Relaxed structures from a DFT study of the ligand transfer O* + PF5 → O-PF4* + F*, which hands F to a top Sn atom (originally bonded to 5 O) on bare rutile SnO2(110)

They can include metastable forms and reference structures, such as a clean host or a free molecule. Learned potentials proposed many of the starting structures, and made any amorphous part.

A slab (F5O96PSn48), relaxed in r2SCAN+rVV10 with the first 72 atoms held:
150
Lattice="11.7086 0 0 4.0184 10.9974 0 0 0 30" pbc="T T F"
O 7.163 0.916 6
O 9.784 2.749 6
O 12.405 4.582 6
O 3.318 6.415 6
O 5.939 8.248 6
O 8.56 10.081 6
Sn 5.852 0 7.164
Sn 8.473 1.833 7.164
Sn 11.095 3.666 7.164
Sn 13.716 5.498 7.164
Sn 4.628 7.331 7.164
Sn 7.25 9.164 7.164
O 9.682 0.104 7.285
O 4.644 1.728 7.286
O 12.303 1.937 7.285
O 7.265 3.561 7.286
O 3.216 3.77 7.285
O 9.886 5.394 7.286
O 5.837 5.603 7.285
O 12.507 7.226 7.286
O 8.458 7.436 7.285
O 3.42 9.059 7.286
O 11.079 9.269 7.285
O 6.041 10.892 7.286
Sn 11.706 0 7.57
Sn 2.619 1.833 7.57
Sn 5.24 3.666 7.57
Sn 7.861 5.498 7.57
Sn 10.482 7.331 7.57
Sn 13.104 9.164 7.57
O 7.163 0.916 8.616
O 9.784 2.749 8.616
O 12.405 4.582 8.616
O 3.318 6.415 8.616
O 5.939 8.248 8.616
O 8.56 10.08 8.616
O 11.706 0 9.556
O 2.619 1.833 9.556
O 5.24 3.666 9.556
O 7.861 5.499 9.556
O 10.482 7.332 9.556
O 13.103 9.165 9.556
Sn 7.163 0.916 10.634
Sn 9.784 2.749 10.634
Sn 12.405 4.582 10.634
Sn 3.317 6.415 10.634
Sn 5.939 8.248 10.634
Sn 8.56 10.081 10.634
O 9.226 0.756 10.745
O 5.099 1.077 10.744
O 11.847 2.589 10.745
O 7.72 2.91 10.744
O 2.76 4.421 10.745
O 10.341 4.743 10.744
O 5.381 6.254 10.745
O 12.962 6.576 10.744
O 8.002 8.087 10.745
O 3.875 8.409 10.744
O 10.623 9.92 10.745
O 6.496 10.242 10.744
Sn 1.308 0.916 10.898
Sn 3.929 2.749 10.898
Sn 6.551 4.582 10.898
Sn 9.172 6.415 10.898
Sn 11.793 8.248 10.898
Sn 14.414 10.081 10.898
O 11.706 0 12.166
O 2.619 1.833 12.166
O 5.24 3.666 12.166
O 7.861 5.498 12.166
O 10.482 7.331 12.166
O 13.104 9.164 12.166
O 7.194 0.901 12.717
O 9.823 2.741 12.74
O 3.296 6.409 12.724
O 5.934 8.256 12.718
O 8.55 10.084 12.719
O 12.408 4.548 12.751
Sn 5.857 -0.001 13.976
Sn 8.492 1.84 14
Sn 13.699 5.482 14.042
Sn 4.625 7.319 13.97
Sn 7.252 9.158 13.992
O 4.696 1.671 14.089
O 7.309 3.506 14.118
Sn 11.104 3.669 14.088
O 9.919 5.34 14.145
O 5.799 5.656 14.14
O 12.536 7.167 14.111
O 8.416 7.491 14.142
O 11.032 9.32 14.131
O 9.658 0.145 14.192
Sn 2.641 1.837 14.21
O 12.276 1.966 14.212
O 3.194 3.825 14.151
O 3.463 9.011 14.158
Sn 13.093 9.146 14.207
O 6.073 10.831 14.163
Sn 4.021 10.988 14.237
Sn 5.255 3.66 14.253
Sn 7.864 5.492 14.252
Sn 10.481 7.321 14.257
O 7.138 0.926 15.312
O 3.328 6.456 15.323
O 5.93 8.252 15.326
O 8.548 10.094 15.336
O 9.752 2.742 15.363
O 12.411 4.607 15.412
O 2.762 1.784 16.207
O 13.067 9.079 16.208
O 5.31 3.614 16.273
O 7.834 5.511 16.269
O 10.466 7.337 16.273
O 4.064 10.906 16.344
Sn 7.156 0.905 17.294
O 11.853 2.564 17.318
Sn 3.324 6.414 17.308
Sn 5.96 8.222 17.305
Sn 8.558 10.08 17.322
O 9.191 0.724 17.396
Sn 9.817 2.702 17.397
O 2.8 4.473 17.443
Sn 1.402 0.989 17.501
O 10.351 4.645 17.514
Sn 12.423 4.567 17.51
Sn 14.322 10.004 17.517
O 5.134 1.009 17.646
O 5.339 6.311 17.6
O 13.044 6.563 17.551
O 7.969 8.153 17.608
O 10.592 9.96 17.582
O 6.489 10.189 17.646
Sn 3.962 2.782 17.732
O 7.777 2.8 17.66
Sn 6.578 4.558 17.724
Sn 9.193 6.364 17.713
Sn 11.779 8.205 17.733
O 3.935 8.398 17.654
O 2.588 1.82 18.825
O 13.114 9.213 18.844
O 5.261 3.674 18.909
O 7.848 5.516 18.888
O 10.466 7.318 18.894
O 11.532 0.243 18.98
F 12.46 4.449 19.424
F 10.168 2.18 19.453
P 11.117 0.844 20.331
F 9.735 0.527 20.898
F 11.872 2.029 20.906
F 4.142 10.806 21.255

A slab (F5O96PSn48), relaxed in r2SCAN+rVV10 with the first 72 atoms held:
150
Lattice="11.7086 0 0 4.0184 10.9974 0 0 0 30" pbc="T T F"
O 7.163 0.916 6
O 9.784 2.749 6
O 12.405 4.582 6
O 3.318 6.415 6
O 5.939 8.248 6
O 8.56 10.081 6
Sn 5.852 0 7.164
Sn 8.473 1.833 7.164
Sn 11.095 3.666 7.164
Sn 13.716 5.498 7.164
Sn 4.628 7.331 7.164
Sn 7.25 9.164 7.164
O 9.682 0.104 7.285
O 4.644 1.728 7.286
O 12.303 1.937 7.285
O 7.265 3.561 7.286
O 3.216 3.77 7.285
O 9.886 5.394 7.286
O 5.837 5.603 7.285
O 12.507 7.226 7.286
O 8.458 7.436 7.285
O 3.42 9.059 7.286
O 11.079 9.269 7.285
O 6.041 10.892 7.286
Sn 11.706 0 7.57
Sn 2.619 1.833 7.57
Sn 5.24 3.666 7.57
Sn 7.861 5.498 7.57
Sn 10.482 7.331 7.57
Sn 13.104 9.164 7.57
O 7.163 0.916 8.616
O 9.784 2.749 8.616
O 12.405 4.582 8.616
O 3.318 6.415 8.616
O 5.939 8.248 8.616
O 8.56 10.08 8.616
O 11.706 0 9.556
O 2.619 1.833 9.556
O 5.24 3.666 9.556
O 7.861 5.499 9.556
O 10.482 7.332 9.556
O 13.103 9.165 9.556
Sn 7.163 0.916 10.634
Sn 9.784 2.749 10.634
Sn 12.405 4.582 10.634
Sn 3.317 6.415 10.634
Sn 5.939 8.248 10.634
Sn 8.56 10.081 10.634
O 9.226 0.756 10.745
O 5.099 1.077 10.744
O 11.847 2.589 10.745
O 7.72 2.91 10.744
O 2.76 4.421 10.745
O 10.341 4.743 10.744
O 5.381 6.254 10.745
O 12.962 6.576 10.744
O 8.002 8.087 10.745
O 3.875 8.409 10.744
O 10.623 9.92 10.745
O 6.496 10.242 10.744
Sn 1.308 0.916 10.898
Sn 3.929 2.749 10.898
Sn 6.551 4.582 10.898
Sn 9.172 6.415 10.898
Sn 11.793 8.248 10.898
Sn 14.414 10.081 10.898
O 11.706 0 12.166
O 2.619 1.833 12.166
O 5.24 3.666 12.166
O 7.861 5.498 12.166
O 10.482 7.331 12.166
O 13.104 9.164 12.166
O 7.201 0.908 12.719
O 3.291 6.415 12.723
O 5.929 8.263 12.717
O 8.546 10.09 12.717
O 9.824 2.741 12.75
O 12.4 4.543 12.754
Sn 5.86 0.002 13.968
Sn 8.496 1.846 14.021
Sn 13.694 5.481 14.038
Sn 4.622 7.321 13.968
Sn 7.252 9.16 13.99
O 4.698 1.674 14.086
O 7.307 3.509 14.128
Sn 11.098 3.668 14.111
O 3.194 3.827 14.138
O 5.796 5.659 14.131
O 12.534 7.166 14.111
O 8.414 7.495 14.134
O 11.03 9.32 14.119
O 9.658 0.142 14.199
Sn 2.643 1.842 14.201
O 12.279 1.965 14.223
O 9.916 5.344 14.153
O 3.461 9.013 14.17
Sn 13.088 9.145 14.201
O 6.071 10.834 14.177
Sn 4.017 10.992 14.238
Sn 5.253 3.664 14.253
Sn 7.861 5.496 14.252
Sn 10.478 7.324 14.258
O 7.139 0.911 15.31
O 3.328 6.453 15.321
O 5.929 8.252 15.322
O 8.551 10.094 15.332
O 9.759 2.734 15.392
O 12.423 4.602 15.414
O 2.781 1.8 16.197
O 13.049 9.07 16.203
O 5.286 3.638 16.271
O 7.817 5.538 16.266
O 10.454 7.363 16.274
O 4.057 10.913 16.363
Sn 7.161 0.902 17.291
O 11.859 2.561 17.343
Sn 3.321 6.412 17.305
Sn 5.957 8.225 17.298
Sn 8.562 10.081 17.317
O 9.191 0.717 17.407
Sn 1.421 1.006 17.463
Sn 9.802 2.727 17.463
O 2.795 4.472 17.456
Sn 12.419 4.566 17.516
O 10.365 4.678 17.458
Sn 14.298 9.996 17.49
O 5.134 1.01 17.641
O 7.738 2.807 17.581
O 5.335 6.319 17.611
O 13.043 6.566 17.55
O 7.964 8.159 17.622
O 10.592 9.961 17.596
O 6.488 10.196 17.633
Sn 3.968 2.788 17.735
Sn 6.575 4.559 17.717
Sn 9.193 6.366 17.708
Sn 11.772 8.2 17.739
O 3.929 8.405 17.65
O 2.595 1.803 18.822
O 13.125 9.204 18.848
O 5.254 3.689 18.914
O 7.855 5.505 18.882
O 10.458 7.323 18.902
O 11.626 0.174 19.082
F 9.978 2.392 19.394
F 12.468 4.471 19.434
P 11.443 0.625 20.487
F 11.987 1.969 20.853
F 10.053 0.475 21.039
F 4.547 10.699 21.401

A slab (F5O96PSn48), relaxed in r2SCAN+rVV10 with the first 72 atoms held:
150
Lattice="11.7086 0 0 4.0184 10.9974 0 0 0 30" pbc="T T F"
O 7.163 0.916 6
O 9.784 2.749 6
O 12.405 4.582 6
O 3.318 6.415 6
O 5.939 8.248 6
O 8.56 10.081 6
Sn 5.852 0 7.164
Sn 8.473 1.833 7.164
Sn 11.095 3.666 7.164
Sn 13.716 5.498 7.164
Sn 4.628 7.331 7.164
Sn 7.25 9.164 7.164
O 9.682 0.104 7.285
O 4.644 1.728 7.286
O 12.303 1.937 7.285
O 7.265 3.561 7.286
O 3.216 3.77 7.285
O 9.886 5.394 7.286
O 5.837 5.603 7.285
O 12.507 7.226 7.286
O 8.458 7.436 7.285
O 3.42 9.059 7.286
O 11.079 9.269 7.285
O 6.041 10.892 7.286
Sn 11.706 0 7.57
Sn 2.619 1.833 7.57
Sn 5.24 3.666 7.57
Sn 7.861 5.498 7.57
Sn 10.482 7.331 7.57
Sn 13.104 9.164 7.57
O 7.163 0.916 8.616
O 9.784 2.749 8.616
O 12.405 4.582 8.616
O 3.318 6.415 8.616
O 5.939 8.248 8.616
O 8.56 10.08 8.616
O 11.706 0 9.556
O 2.619 1.833 9.556
O 5.24 3.666 9.556
O 7.861 5.499 9.556
O 10.482 7.332 9.556
O 13.103 9.165 9.556
Sn 7.163 0.916 10.634
Sn 9.784 2.749 10.634
Sn 12.405 4.582 10.634
Sn 3.317 6.415 10.634
Sn 5.939 8.248 10.634
Sn 8.56 10.081 10.634
O 9.226 0.756 10.745
O 5.099 1.077 10.744
O 11.847 2.589 10.745
O 7.72 2.91 10.744
O 2.76 4.421 10.745
O 10.341 4.743 10.744
O 5.381 6.254 10.745
O 12.962 6.576 10.744
O 8.002 8.087 10.745
O 3.875 8.409 10.744
O 10.623 9.92 10.745
O 6.496 10.242 10.744
Sn 1.308 0.916 10.898
Sn 3.929 2.749 10.898
Sn 6.551 4.582 10.898
Sn 9.172 6.415 10.898
Sn 11.793 8.248 10.898
Sn 14.414 10.081 10.898
O 11.706 0 12.166
O 2.619 1.833 12.166
O 5.24 3.666 12.166
O 7.861 5.498 12.166
O 10.482 7.331 12.166
O 13.104 9.164 12.166
O 7.152 0.924 12.716
O 9.815 2.754 12.725
O 12.413 4.571 12.745
O 3.302 6.387 12.725
O 5.935 8.26 12.716
O 8.553 10.091 12.721
Sn 5.854 -0.001 13.99
Sn 8.48 1.837 13.967
Sn 13.699 5.488 14.05
Sn 4.621 7.327 13.967
Sn 7.25 9.162 13.99
O 9.637 0.157 14.123
O 7.309 3.508 14.115
Sn 11.111 3.678 14.05
O 9.922 5.344 14.148
O 5.803 5.663 14.123
O 12.542 7.175 14.148
O 8.416 7.495 14.132
O 3.454 9 14.116
O 11.038 9.328 14.132
O 4.675 1.671 14.165
O 12.277 1.984 14.184
Sn 5.251 3.672 14.221
O 3.181 3.81 14.184
Sn 7.864 5.501 14.249
Sn 13.101 9.162 14.249
O 6.084 10.843 14.165
Sn 15.715 10.989 14.221
Sn 2.62 1.831 14.251
Sn 10.482 7.332 14.253
O 7.158 0.924 15.327
O 9.762 2.731 15.316
O 3.342 6.43 15.316
O 5.933 8.255 15.327
O 8.559 10.082 15.333
O 12.406 4.582 15.416
O 5.312 3.663 16.226
O 3.995 10.928 16.227
O 2.647 1.793 16.331
O 7.845 5.519 16.265
O 10.456 7.37 16.267
O 13.09 9.185 16.265
Sn 7.158 0.921 17.313
Sn 9.784 2.739 17.299
Sn 3.327 6.412 17.299
Sn 5.936 8.254 17.313
Sn 8.572 10.064 17.314
O 11.799 2.573 17.458
O 2.792 4.462 17.458
Sn 12.407 4.58 17.509
O 10.336 4.662 17.511
O 13.041 6.553 17.513
O 9.185 0.802 17.599
Sn 1.232 0.879 17.588
O 5.104 1.027 17.616
Sn 3.991 2.808 17.586
O 7.756 2.849 17.599
O 5.352 6.309 17.599
O 7.951 8.147 17.615
O 3.92 8.354 17.6
O 10.585 9.989 17.615
O 6.541 10.219 17.617
Sn 6.581 4.597 17.72
Sn 9.187 6.397 17.714
Sn 11.805 8.228 17.714
Sn 14.39 10.058 17.72
O 5.265 3.626 18.846
O 4.044 10.962 18.846
O 2.56 1.92 18.913
O 7.865 5.515 18.895
O 10.486 7.327 18.873
O 13.087 9.167 18.895
F 12.492 4.452 19.43
F 3.444 0.695 20.614
F 1.007 1.8 20.578
P 2.537 1.965 20.579
F 3.19 3.358 20.566
F 2.535 1.979 22.158

A slab (F5O96PSn48), relaxed in r2SCAN+rVV10 with the first 72 atoms held:
150
Lattice="11.7086 0 0 4.0184 10.9974 0 0 0 30" pbc="T T F"
O 7.163 0.916 6
O 9.784 2.749 6
O 12.405 4.582 6
O 3.318 6.415 6
O 5.939 8.248 6
O 8.56 10.081 6
Sn 5.852 0 7.164
Sn 8.473 1.833 7.164
Sn 11.095 3.666 7.164
Sn 13.716 5.498 7.164
Sn 4.628 7.331 7.164
Sn 7.25 9.164 7.164
O 9.682 0.104 7.285
O 4.644 1.728 7.286
O 12.303 1.937 7.285
O 7.265 3.561 7.286
O 3.216 3.77 7.285
O 9.886 5.394 7.286
O 5.837 5.603 7.285
O 12.507 7.226 7.286
O 8.458 7.436 7.285
O 3.42 9.059 7.286
O 11.079 9.269 7.285
O 6.041 10.892 7.286
Sn 11.706 0 7.57
Sn 2.619 1.833 7.57
Sn 5.24 3.666 7.57
Sn 7.861 5.498 7.57
Sn 10.482 7.331 7.57
Sn 13.104 9.164 7.57
O 7.163 0.916 8.616
O 9.784 2.749 8.616
O 12.405 4.582 8.616
O 3.318 6.415 8.616
O 5.939 8.248 8.616
O 8.56 10.08 8.616
O 11.706 0 9.556
O 2.619 1.833 9.556
O 5.24 3.666 9.556
O 7.861 5.499 9.556
O 10.482 7.332 9.556
O 13.103 9.165 9.556
Sn 7.163 0.916 10.634
Sn 9.784 2.749 10.634
Sn 12.405 4.582 10.634
Sn 3.317 6.415 10.634
Sn 5.939 8.248 10.634
Sn 8.56 10.081 10.634
O 9.226 0.756 10.745
O 5.099 1.077 10.744
O 11.847 2.589 10.745
O 7.72 2.91 10.744
O 2.76 4.421 10.745
O 10.341 4.743 10.744
O 5.381 6.254 10.745
O 12.962 6.576 10.744
O 8.002 8.087 10.745
O 3.875 8.409 10.744
O 10.623 9.92 10.745
O 6.496 10.242 10.744
Sn 1.308 0.916 10.898
Sn 3.929 2.749 10.898
Sn 6.551 4.582 10.898
Sn 9.172 6.415 10.898
Sn 11.793 8.248 10.898
Sn 14.414 10.081 10.898
O 11.706 0 12.166
O 2.619 1.833 12.166
O 5.24 3.666 12.166
O 7.861 5.498 12.166
O 10.482 7.331 12.166
O 13.104 9.164 12.166
O 7.194 0.901 12.717
O 9.823 2.741 12.74
O 3.296 6.409 12.724
O 5.934 8.256 12.718
O 8.55 10.084 12.719
O 12.408 4.548 12.751
Sn 5.857 -0.001 13.975
Sn 8.492 1.841 14
Sn 13.699 5.482 14.042
Sn 4.625 7.32 13.97
Sn 7.252 9.158 13.992
O 4.696 1.671 14.089
O 7.309 3.506 14.118
Sn 11.104 3.669 14.088
O 9.919 5.34 14.145
O 5.799 5.656 14.14
O 12.536 7.166 14.111
O 8.416 7.491 14.142
O 11.032 9.32 14.131
O 9.658 0.145 14.192
Sn 2.641 1.837 14.21
O 12.276 1.966 14.212
O 3.194 3.825 14.151
O 3.463 9.011 14.158
Sn 13.093 9.146 14.206
O 6.073 10.831 14.164
Sn 4.02 10.988 14.237
Sn 5.255 3.66 14.253
Sn 7.864 5.492 14.252
Sn 10.481 7.321 14.257
O 7.138 0.926 15.312
O 3.328 6.456 15.323
O 5.93 8.252 15.326
O 8.548 10.094 15.336
O 9.752 2.742 15.364
O 12.411 4.607 15.412
O 2.763 1.784 16.207
O 13.067 9.079 16.208
O 5.31 3.615 16.273
O 7.834 5.511 16.269
O 10.466 7.338 16.274
O 4.064 10.906 16.344
Sn 7.156 0.905 17.294
O 11.854 2.564 17.318
Sn 3.324 6.414 17.308
Sn 5.959 8.222 17.305
Sn 8.558 10.08 17.322
O 9.191 0.724 17.396
Sn 9.817 2.702 17.398
O 2.799 4.473 17.444
Sn 1.402 0.989 17.501
O 10.351 4.645 17.513
Sn 12.423 4.567 17.509
Sn 14.322 10.003 17.516
O 5.134 1.009 17.646
O 5.339 6.311 17.6
O 13.044 6.563 17.552
O 7.969 8.153 17.608
O 10.591 9.96 17.582
O 6.489 10.189 17.646
Sn 3.962 2.783 17.732
O 7.777 2.8 17.659
Sn 6.578 4.558 17.724
Sn 9.193 6.364 17.713
Sn 11.779 8.204 17.734
O 3.935 8.398 17.654
O 2.588 1.819 18.825
O 13.114 9.213 18.844
O 5.261 3.674 18.909
O 7.849 5.516 18.888
O 10.466 7.318 18.895
O 11.531 0.242 18.981
F 10.167 2.184 19.45
F 12.459 4.45 19.424
P 11.113 0.839 20.333
F 9.727 0.526 20.891
F 11.866 2.023 20.911
F 4.132 10.798 21.257

A slab (F5O96PSn48), relaxed in r2SCAN+rVV10 with the first 72 atoms held:
150
Lattice="11.7086 0 0 4.0184 10.9974 0 0 0 30" pbc="T T F"
O 7.163 0.916 6
O 9.784 2.749 6
O 12.405 4.582 6
O 3.318 6.415 6
O 5.939 8.248 6
O 8.56 10.081 6
Sn 5.852 0 7.164
Sn 8.473 1.833 7.164
Sn 11.095 3.666 7.164
Sn 13.716 5.498 7.164
Sn 4.628 7.331 7.164
Sn 7.25 9.164 7.164
O 9.682 0.104 7.285
O 4.644 1.728 7.286
O 12.303 1.937 7.285
O 7.265 3.561 7.286
O 3.216 3.77 7.285
O 9.886 5.394 7.286
O 5.837 5.603 7.285
O 12.507 7.226 7.286
O 8.458 7.436 7.285
O 3.42 9.059 7.286
O 11.079 9.269 7.285
O 6.041 10.892 7.286
Sn 11.706 0 7.57
Sn 2.619 1.833 7.57
Sn 5.24 3.666 7.57
Sn 7.861 5.498 7.57
Sn 10.482 7.331 7.57
Sn 13.104 9.164 7.57
O 7.163 0.916 8.616
O 9.784 2.749 8.616
O 12.405 4.582 8.616
O 3.318 6.415 8.616
O 5.939 8.248 8.616
O 8.56 10.08 8.616
O 11.706 0 9.556
O 2.619 1.833 9.556
O 5.24 3.666 9.556
O 7.861 5.499 9.556
O 10.482 7.332 9.556
O 13.103 9.165 9.556
Sn 7.163 0.916 10.634
Sn 9.784 2.749 10.634
Sn 12.405 4.582 10.634
Sn 3.317 6.415 10.634
Sn 5.939 8.248 10.634
Sn 8.56 10.081 10.634
O 9.226 0.756 10.745
O 5.099 1.077 10.744
O 11.847 2.589 10.745
O 7.72 2.91 10.744
O 2.76 4.421 10.745
O 10.341 4.743 10.744
O 5.381 6.254 10.745
O 12.962 6.576 10.744
O 8.002 8.087 10.745
O 3.875 8.409 10.744
O 10.623 9.92 10.745
O 6.496 10.242 10.744
Sn 1.308 0.916 10.898
Sn 3.929 2.749 10.898
Sn 6.551 4.582 10.898
Sn 9.172 6.415 10.898
Sn 11.793 8.248 10.898
Sn 14.414 10.081 10.898
O 11.706 0 12.166
O 2.619 1.833 12.166
O 5.24 3.666 12.166
O 7.861 5.498 12.166
O 10.482 7.331 12.166
O 13.104 9.164 12.166
O 7.166 0.905 12.716
O 9.798 2.778 12.725
O 12.397 4.594 12.745
O 3.286 6.411 12.725
O 5.949 8.241 12.716
O 8.566 10.072 12.721
Sn 5.852 0.002 13.99
Sn 8.48 1.837 13.968
Sn 11.111 3.677 14.05
Sn 13.699 5.487 14.05
Sn 4.621 7.327 13.967
Sn 7.247 9.166 13.99
O 9.647 0.164 14.115
O 4.685 1.669 14.133
O 12.268 1.989 14.148
O 7.298 3.501 14.124
O 3.179 3.821 14.148
O 5.792 5.656 14.115
O 3.464 9.007 14.123
O 6.082 10.834 14.133
Sn 0 0.002 14.249
Sn 5.237 3.664 14.249
O 9.92 5.354 14.184
Sn 7.85 5.493 14.221
O 12.532 7.181 14.185
O 8.426 7.494 14.164
Sn 13.113 9.173 14.221
O 11.036 9.319 14.164
Sn 2.619 1.832 14.253
Sn 10.481 7.333 14.252
O 7.168 0.909 15.328
O 9.76 2.734 15.316
O 3.34 6.432 15.316
O 5.944 8.241 15.327
O 8.561 10.079 15.333
O 12.405 4.582 15.415
O 7.788 5.504 16.227
O 13.125 9.234 16.227
O 2.645 1.795 16.267
O 5.255 3.647 16.265
O 10.453 7.373 16.332
O 4.029 10.977 16.265
Sn 7.165 0.91 17.313
Sn 9.774 2.753 17.299
Sn 3.317 6.426 17.299
Sn 5.943 8.243 17.313
Sn 8.548 10.098 17.314
O 11.769 2.612 17.513
O 2.765 4.503 17.515
Sn 12.402 4.586 17.508
O 10.309 4.702 17.456
O 13.011 6.592 17.457
O 9.181 0.811 17.6
O 5.15 1.018 17.614
O 7.749 2.856 17.598
O 5.344 6.316 17.6
Sn 9.11 6.357 17.588
O 7.997 8.138 17.619
Sn 11.869 8.286 17.587
O 3.916 8.363 17.598
O 10.578 9.943 17.618
O 6.534 10.173 17.613
Sn 1.296 0.937 17.714
Sn 3.914 2.768 17.714
Sn 6.52 4.567 17.72
Sn 14.439 10.104 17.72
O 7.836 5.538 18.846
O 13.075 9.201 18.846
O 2.616 1.837 18.873
O 5.237 3.649 18.895
O 10.544 7.244 18.914
O 4.033 10.994 18.895
F 12.311 4.713 19.429
F 9.915 5.798 20.559
P 10.593 7.179 20.579
F 12.124 7.332 20.555
F 9.704 8.46 20.645
F 10.621 7.142 22.158
